Calculated properties

| Crystal | Space group | Case | Theory | Remark | Result |
|---|---|---|---|---|---|
| rutile modification of TiO$_{2}$ | - | (001) film strained 25% of the way to the lattice of IrO2, space group P42/mnm | r²SCAN+rVV10 | not checked against measurements | strain energy referenced to the fully relaxed, stress-free cell 2.7 meV per formula unit; mean in-plane stress σ$_{∥}$ (tension positive) -2.4 GPa; biaxial misfit strain (+ tensile, − compressive) -0.60 % |
| extra Li atom in OSG (SiCOH) with a methyl group on every Si | - | charge +1, mean over cells | r2SCAN | the glass is a bond-switching model | Q$_{Bader}$(Li) at the initial minimum of the migration path 0.92 e; total spin magnetic moment at the initial NEB endpoint 0 μB; nearest-neighbor distance of Li in the initial state of migration 1.98 Å; distortion energy of the amorphous matrix in the initial state of migration 0.62 eV |
| wurtzite GaN | P63mc | interstitial W, net spin 1 μB at charge +3 and 2 μB at charge +2, in a metastable form at charge +3 | DD-r²SCAN + one-dimensional multiphonon theory with HSE06 coupling | the carrier changes its orbital on the way; from an extrapolated curve; the repulsion is overstated; depends on where the coupling is taken; such values missed their lab check badly, and real capture can be far faster | hole capture cross section by direct multiphonon emission at 300 K for the defect in charge state +2 1.2e-22 cm² |
| Cu(111)/Mo(110)/Cu(111) heterostructure (fcc/bcc/fcc, 7 atomic planes of Mo) | - | listed from the bottom up, matched at 10:8:10 surface cells, strained by up to 1.1%, each crystal's close-packed rows turned from the last one's by 6° then 6°, the two leads aligned | r2SCAN | an idealized interface | Cu–Mo interlayer distance (Cu underneath) 2.26 Å; shortest Cu-Mo nearest-neighbor distance between the lower Cu slab and the Mo 2.63 Å |
| 3C-SiC | F-43m | B on C's site next to a vacancy of C, in its lowest form at each charge | r2SCAN | not checked against measurements | V$_{rel}$ (q = -1, E$_{F}$ = VBM) 2.9 Å^3; relaxation volume in charge state -1 with the Fermi level at the conduction band minimum 3.3 Å^3; minimum dE_f/dε over defect orientations for biaxial tensile strain in the (001) plane, q = -1, E$_{F}$ at the VBM -191 meV/%; (dE_f/dε_∥)_max over orientations, (001) biaxial strain, tension positive, q = -1, E$_{F}$ = E$_{VBM}$ 217 meV/%; strain derivative of the defect formation energy for uniaxial stress along [110] (tensile strain positive), charge state -1, E$_{F}$ at the VBM, minimum over defect orientations -110 meV/%; strain coefficient of the formation energy (tension positive) for uniaxial loading along [110] with free lateral relaxation, most positive over orientations, charge -1, Fermi level at E$_{V}$ 127 meV/% |
| β-N$_{4}$Si$_{3}$ | - | $\mathrm{Cd_{Si}}$, net spin 1 μB at charge +1 and 2 μB at charge 0 | HSE06 | the spin is unsure; a lower electronic state was found; such values missed their lab check | Franck–Condon shift d$_{FC}$ in charge state +1, from the geometry of charge state 0 0.61 eV; Franck–Condon shift d$_{FC}$ in charge state 0, from the geometry of charge state +1 3.91 eV |
| the first intermediate in the aqueous cleavage of the Si-O bond of Si(OH)3-OH by HF | - | 2 further explicit waters, etchant at 1 mol/L, associative path; at this point: adduct | B3LYP-D4/C-PCM | - | Si–O distance to the leaving group 1.717 Å; length of the new Si-F bond 1.753 Å; angle between the newly bound group and the leaving group at the reaction center 88 ° |
| gaseous Ir(MeCp)(CO)2 | - | name: dicarbonyl(methylcyclopentadienyl)iridium | ωB97M-V//ωB97X-D3(BJ) | - | C 2p weight in the hole orbital created by vertical ionization 56 %; Ir 5d weight in the hole orbital created by vertical ionization 27 %; O 2p weight in the hole orbital created by vertical ionization 13 %; root-mean-square orbital radius r$_{rms}$ of the electron removed by vertical ionization 2.1 Å |
| AbA/BaB/AbA-stacked 3-layer WS$_{2}$ | - | sites lettered from the bottom, anions in capitals | r²SCAN+rVV10 | not checked against measurements | interlayer binding energy per interface 22.44 meV/Å²; potential step ΔV (upper minus lower vacuum) 0.0 mV; 2D electric polarization along the upward surface normal 0.000 pC/m |
| wurtzite Al$_{0.75}$Sc$_{0.25}$N containing 16.7 at.% lanthanum relative to total cations | - | (0001) film at -2% biaxial strain, one quasi-random Al28Sc12La8N48 cell | LDA | the same calculation in r2SCAN+rVV10 missed its lab check | high-frequency dielectric constant perpendicular to the c axis 6.27; electronic dielectric constant along [0001] 6.39 |
| the gas-phase oxidative addition Ru(tmm)(CO)2 + SiH2Cl2 → Ru(SiH2Cl)(tmm)Cl(CO)2 | - | tmm: trimethylenemethane | transition-state theory with Eckart tunneling on ωB97M-V//ωB97X-D3(BJ) | this method missed its lab check on rates; overstated, as the saddle lies below the reactants; may be far slower at low pressure; the pair may be trapped as a complex | decadic logarithm of the reaction rate constant in cm³ per molecule per second at 100 °C in the high-pressure limit -13.7; decadic logarithm of the reaction rate constant in cm³ per molecule per second at 200 °C in the high-pressure limit -14.2; decadic logarithm of the reaction rate constant in cm³ per molecule per second at 300 °C in the high-pressure limit -14.4; decadic logarithm of the reaction rate constant in cm³ per molecule per second at 400 °C in the high-pressure limit -14.6 |
| an isolated pair of neutral N and Sc atoms | - | lowest electronic state found, spin-unrestricted | scalar-relativistic LDA | unlike r2SCAN's | net number of unpaired electrons at 0.4 Å 2; net number of unpaired electrons at 0.45 Å 2 |
| amorphous SiO$_{2}$ surface with an OH density of 4.1 nm⁻² | - | reaction Ru(tmm)(CO)3 → Ru(tmm)(CO)2* + CO (Ru(tmm)(CO)3 = tricarbonyl(trimethylenemethane)ruthenium) at a full inhibitor layer of pivalic acid (bound by tBuCOOH + OH* → C5H9O2* + H2O; 2.8 per nm²), 1.45 nm² cell, gas at 10 Pa | transition-state theory on ωB97M-V//r²SCAN+rVV10 | not checked against measurements; one patch of a glass that a learned potential made; the slab has a lower form; with estimated vibrations | lg(k/s⁻¹) for the reaction starting from the adsorbed state, 250 °C -9.7 |
| monoclinic HfO2(010) between TiN(001) electrodes with 7.5 more O per nm² | - | O atom (bonded to 1 Ti at 1.78 Å and 1 Hf at 1.96 Å with an angle of 127°; 1.6 Å into the monoclinic HfO2(010) from the electrode's outer plane) in a stack | r²SCAN ΔSCF | atoms' shifts narrowly missed their lab check; one small model of the interface; the shift's zero is unsure by a few tenths of an eV | ΔE$_{B}$(O 1s) relative to the m-HfO$_{2}$(010) average taken 3–5.5 Å from the metal electrode -1.22 eV |
| ZrO2 | Pca21 | Si on O's site, on the 4a site with 3 Zr + 1 O neighbours at a mean 2.23 Å, in the growth that favours it most, with chemical potentials relative to the elements of -0.07 eV for Si and -4.64 eV for O | r²SCAN with HSE06 band edges | not checked against measurements | formation energy E$_{f}$ of the defect with charge -2 for a Fermi level at the top of the valence band 14.34 eV |
| gaseous CoF(CO)2⁺ | - | cation of: dicarbonylfluorocobalt | ωB97M-V//ωB97X-D3(BJ) | - | spin multiplicity of the lowest electronic state 4 |
| In-Ga-O in the amorphous phase (In:Ga at. ratio 1:2) | - | O atom (bonded to 3 Ga; 3.08 Å from the defect) at an O vacancy (charge +2; the missing O was bonded to 1 In and 2 Ga; nearest metals Ga at 1.7 Å, Ga at 1.9 Å, In at 2.2 Å, In at 3.2 Å and Ga at 3.5 Å) | r2SCAN | such values missed their lab check; a learned potential made the glass | ¹⁷O quadrupolar coupling constant C_Q 6.18 MHz; EFG asymmetry parameter η 0.33 |
| amorphous In-Ga-Zn-O (In:Ga:Zn = 2:1:1) | - | O atom (bonded to 2 In, 1 Ga and 1 Zn; 3.46 Å from the defect) at an O vacancy holding one H (charge +1; as H on metal; the missing O was bonded to 2 In and 2 Zn; nearest metals Zn at 2.0 Å, In at 2.2 Å, In at 2.2 Å, Zn at 2.5 Å and Zn at 3.5 Å) | r2SCAN | not checked against measurements; a learned potential made the glass; without the cell's charged background, about 0.2 eV higher per unit of positive charge; with the core hole its sign may differ | initial-state oxygen 1s core-electron binding energy minus its mean value in the film without defects 0.60 eV; initial-state chemical shift of the O 1s XPS binding energy from the same atom's defect-free value 0.21 eV |
| the gas-phase reaction HfCp2(NMe2)2 → HfCp2H(NMe2) + MeN=CH2 | - | - | ωB97M-V//PBE0-D3(BJ) | not checked against measurements | ΔH‡_298K for a single step 215.5 kJ mol⁻¹; Gibbs free energy of activation at 298 K and 1 bar (one step) 218 kJ mol⁻¹; Gibbs free energy of activation at 500 K and 1 bar (one step) 219 kJ mol⁻¹; Gibbs free energy of activation at 700 K and 1 bar (one step) 222 kJ mol⁻¹ |
| single gas-phase pair of neutral Xe and Cs atoms | - | lowest electronic state found, the interaction energy over the bare nuclei's repulsion | scalar-relativistic r²SCAN | not checked against measurements | interatomic screening function at 0.8 Å separation 0.0155; interatomic screening function at 0.9 Å separation 0.0114; interatomic screening function at 1 Å separation 0.00843; interatomic screening function at 1.1 Å separation 0.00643; interatomic screening function at 1.2 Å separation 0.00501; interatomic screening function at 1.3 Å separation 0.00395 |
| *SiBrCl$_{2}$ → *SiCl$_{2}$ + *Br on t-MoSi$_{2}$(112) (tetragonal phase, Si-terminated) | - | - | r²SCAN+rVV10//rev-vdW-DF2 | the same calculation in rev-vdW-DF2 missed its lab check | activation energy from the adsorbed reactant 0.24 eV |
| Ge | Fd$\bar{3}$m, #227 | antimony on a germanium site at a coherent twin boundary (CTB) on (111), charge 0, with its carrier, as in a heavily doped crystal | HSE06 on r²SCAN geometries (VASP) | not checked against measurements; the cell has little or no gap | ΔE$_{seg}$ (site adjacent to the fault plane, nearest position, negative = segregation favored) -0.053 eV |
| Al(CH$_{3}$)$_{2}$F adsorbed on RhAl(110) exposing both Al and Rh atoms | - | - | optB88-vdW//rev-vdW-DF2 | the same calculation in rev-vdW-DF2 missed its lab check | E$_{ad}$ (negative = bound) -1.68 eV; formation energy ΔE$_{f}$ with respect to solid aluminum and gaseous CH$_{4}$, HF and H$_{2}$ -2.02 eV |
| zinc-blende GaAs | F-43m | vacancy of Ga, net spin 1 μB at charge -2 and 0 μB at charge -3 | HISS | such barriers missed their lab check, and real ones can be far lower | classical electron trapping barrier from configuration-coordinate potential energy curves, defect charge -2 before capture 0.12 eV; Marcus barrier height for electron trapping at the defect with charge -2 0.19 eV; nonradiative hole capture barrier in the Marcus approximation, charge state -3 before capture 0.33 eV |